Calculated properties

We ran DFT-r2SCAN on an O atom (bonded to 1 In and 3 Zn; 3.46 Å from the defect) at interstitial H (charge +1; as a hydroxyl; nearest metals Zn at 2.4 Å, Zn at 2.5 Å, Zn at 2.5 Å, In at 2.6 Å and Zn at 2.6 Å) in amorphous In-Zn mixed oxide with a molar In-to-Zn ratio of 1:2 (remark: such values missed their lab check; a learned potential made the glass) and found that its C_Q(¹⁷O) is -2.27 MHz and its quadrupolar asymmetry is 0.24.
When Ar bound to the Si vacancy in IrSi in Pnma (Ar next to 6 Ir and 2 Si) is calculated with DFT-r2SCAN (remark: not checked against measurements; the small cell strains the interstitial, raising its energy), the ZPE-uncorrected E_bind(Ar_i–vacancy) with attraction taken as positive is 3.31 eV and the binding energy E_b between the vacancy and the Ar interstitial (zero-point vibrations included, positive if binding is favourable) is 3.31 eV.
When wurtzite-type GaN with beryllium substituted on 8.33% and germanium on 8.33% of the cation sites (stress-free, one quasi-random Ga40Be4Ge4N48 cell, uniform polarization reversal through the layered hexagonal structure) is calculated with DFT (LDA) (remark: not checked against measurements), the activation barrier for ferroelectric switching is 448.2 meV per formula unit, the end-point energy difference of the switching path (final minus initial) at fixed dopant arrangement is -0.9 meV per formula unit and the c-axis spontaneous polarization, half the polarization change on switching is 139.1 μC/cm².
We ran r2SCAN-D4/SMD//B3LYP-D4 on the aqueous cleavage of the Si-C bond of SiF3-CF3 (a cluster model of a low-k film, as made or after a plasma) by HF (3 further explicit waters, etchant at 1 mol/L, associative path) (remark: this method missed its lab check; the change with temperature is unreliable) and found that its log10 of the Eyring rate constant per bond (s⁻¹) at 80 °C and 1 M etchant is -3.9.
When an O atom (of a hydroxyl; neighbours Zn at 1.97 Å (which has 5 O), Zn at 2.05 Å (5 O), Zn at 2.09 Å (5 O); H at 0.969 Å; 0.97 Å from the defect) at interstitial H (charge +1; as a hydroxyl; nearest metals Zn at 2.4 Å, Zn at 2.5 Å, Zn at 2.5 Å, Zn at 2.6 Å and Zn at 2.6 Å) in amorphous In-Zn oxide (In:Zn = 1:5) (1 eV broadening, energy scale calibrated to ZnO's measured peak) is calculated with r2SCAN with half a core hole (remark: not checked against measurements; a learned potential made the glass; includes a lasting rearrangement of the glass), the O K-edge σ_abs at peak 1 of 2 is 1.61 Mb and the O K-edge absorption cross section at the 2nd of 2 peaks is 0.75 Mb.
When the gas-phase dissociation SnH3(OSiMe3) → SnH3 + OSiMe3 is calculated with CCSD(T)//ωB97X-D3(BJ) (remark: not checked against measurements), the dissociation energy at 0 K is 4.19 eV.
When O2 on the clean (11-20) surface of 4H-polytype SiC (coverage 0.93 per nm², intact) is calculated with rev-vdW-DF2//r2SCAN+rVV10 (remark: the same calculation in r2SCAN+rVV10 missed its lab check), the binding energy to the surface (negative if bound) is -2.83 eV.
We ran DFT-r2SCAN on an O atom (bonded to 3 In and 1 Ga; 3.10 Å from the defect) at an O vacancy holding two H (charge 0; as two H on metals; the missing O was bonded to 1 In, 1 Ga and 2 Zn; nearest metals Zn at 1.9 Å, Zn at 2.0 Å, In at 2.2 Å, Ga at 2.3 Å and Ga at 3.6 Å) in amorphous multicomponent oxide with In, Ga and Zn cations in a mole ratio of 1:4:1 (remark: not checked against measurements; a learned potential made the glass; includes a lasting rearrangement of the glass; with the core hole its sign may differ) and found that its O 1s XPS binding energy shift (initial-state approximation) referenced to the mean of all O sites in the defect-free film is 0.06 eV and its initial-state O 1s core-level binding energy shift relative to the same atom in the defect-free structure is 0.12 eV.
We ran RPBE ΔSCF on r2SCAN+rVV10 geometries on a surface Ti atom (bonded to H and 5 N; 0.1 Å below the adsorbate-free surface's top heavy atom; one of 3 alike) beside the adsorbed product of the step SiH3* → SiH2* + H* (earlier: SiH3(NiPr2) dissociates at its bond to NiPr2) on bare TiN(100) (coverage 0.86 per nm²) (remark: its lab check passed, but had no case like this; its calibration, in a metal, may not carry over; the product may have lower forms) and found that its Ti 2p3/2 core-level binding energy relative to E_F (calibrated against one experimental peak) is 454.80 eV.
We ran DFT-HSE06 on Ti at the Al position in AlN (net spin 1 μB at charge 0 and 2 μB at charge -1) (remark: such values missed their lab check) and found that its luminescence band width at 0 K for capture of a hole by the defect with charge -1 is 0.57 eV.
We ran r2SCAN molecular dynamics on the recoil ejection of ZrCl from the surface of ZrO2(-111) (monoclinic), bare then modified, O ⟶ 2 Cl at 3.0 nm⁻² (kick along the outward normal to the group ZrCl as a whole with ligands that it shared with its neighbours, which has 4 Zr-O, 1 Zr-Cl and 1 Cl-Zr bonds to the surface and whose Zr lies 2.35 Å below the highest atom, 1.33 nm² cell at 0 K, one trajectory after a recoil of 21.91 eV, the departing fragment being the kicked atoms with any ligands that hung on them, less any that have broken away) and found that its highest inward force on the departing fragment is 6.62 eV/Å and its fragment rise at F_max is 4.42 Å.
When the reaction SiH3N(CH3)2* → N(CH3)2* + SiH3* on Co/Si-terminated CoSi(100) precovered with 1.3 iPr-amd per nm² (1.56 nm² cell, iPr-amd: N,N'-diisopropylacetamidinate) is calculated with r2SCAN+rVV10//rev-vdW-DF2 (remark: the same calculation in rev-vdW-DF2 missed its lab check on clean surfaces' barriers; the program warned about an electronic state; only an estimate, as no saddle converged; the slab's lower magnetic state isn't used; the clean surface's cell may differ in width), the transition-state destabilization relative to the clean surface, both energies referenced to the gas (positive = less stable) is 0.98 eV.
When a B atom (bonded to 3 F, and to O of the surface) of intact adsorbed BF3 on surface-fluorinated monoclinic HfO2(001) bearing 7.6 bridging fluorine atoms per square nanometer (coverage 0.95 per nm²) is calculated with r2SCAN+rVV10 (remark: one of several forms of this termination; the surface is metastable, as it has a lower form), the d_min(B–F) is 1.33 Å, the max. B-F bond distance is 1.47 Å, the B–O bond length to the surface is 1.47 Å and the perpendicular height above the outermost heavy atom of the adsorbate-free substrate is 1.0 Å.
We ran HSE06 on r2SCAN geometries on a Zn atom (bonded to 4 O; 3.55 Å from the defect) at an O vacancy holding one H (charge -1; as H on metal; the missing O was bonded to 1 In, 1 Ga and 2 Zn; nearest metals Ga at 1.7 Å, Zn at 1.9 Å, Zn at 1.9 Å, In at 2.6 Å and Ga at 3.2 Å) in amorphous multicomponent oxide with In, Ga and Zn cations in a mole ratio of 4:2:3 (remark: such values missed their lab check; a learned potential made the glass; metals trap two of the electrons, and in HSE06 such forms are almost never as stable as charge +1) and found that its zinc-67 quadrupolar coupling C_Q is -27.5 MHz.
We ran DFT-HSE06 on an N vacancy with added F near the interface of Si3N4 on the polar faces of GaN (1.5 Å into the amorphous Si3N4 from interface 1, the Ga face, (0001), of GaN against Si3N4) (remark: one site in one model; the defect moves or rebonds away from this site; this method missed its lab check) and found that its isotropic 29Si hyperfine splitting constant of the atom bearing the most spin density, in the +1 charge state is -317.7 MHz.
When a W–Al defect pair (W_Hf–Al_Hf) in HfZrO4 in Pc (polar orthorhombic phase, Hf and Zr in alternate (001) planes, charge -1, spin 1, about C1 symmetry, nucleus: Al with 6 O at 1.89 to 2.13 Å, part of the defect, 3.72 Å from the atom with the most spin) is calculated with DFT-HSE06 (remark: the isotropic part lacks core polarization), the aluminum-27 A-tensor principal value closest to zero is 3.44 MHz, the intermediate-magnitude principal value of the ²⁷Al hyperfine tensor is 3.48 MHz and the principal ²⁷Al hyperfine coupling of largest magnitude is 5.13 MHz.